First-principles data

Compound; Symmetry; System; Functional; Remark; Result
SnTaSe₂(112̄0) surface; P6₃/mmc; 8.5 Å thick film; HSE06; doubtful; density of states within about 0.2 eV of the Fermi level 0.264 states/eV per atom
Pd₁₁V; Cmmm; -; MEAM (force field); -; "shear modulus (Hill average) 53.38 GPa; Young's modulus (Hill average) 147.3 GPa; Poisson's ratio (Hill average) 0.380; longitudinal speed of sound in a polycrystal 4.886 km/s; transverse speed of sound in a polycrystal 2.150 km/s; elastic Debye temperature 295.4 K"
ordered Sn₀.₄Ge₀.₆Se₀.₄Te₀.₆(112̄0) surface; R3m; 4.2 Å thick film; HISS; -; computed smallest direct gap 1.552 eV
Cu₄Pd₅W(1 1 0) surface; P4/mmm; 7.9 Å thick film; r²SCAN; -; work function 4.84 eV
ScCsS₂; R3m; phosphorus replacing sulfur (site 2 of 2), on 1 of 14 sublattice sites; RS-DDH; doubtful; computed widest gap near the Fermi level 1.342 eV
LiP; P2₁/c; calcium replacing lithium (9-fold site), on 1 of 32 sublattice sites; PET-OMat-S+D3(BJ) (machine-learned potential); -; substitution energy -0.22 eV
AsP₅; -; 2D slab; PBEsol; doubtful; electron affinity 4.23 eV
Al₅Ag₄(1 0 0) surface; I4/mmm; 8.6 Å thick film; PBEsol; -; work function 4.26 eV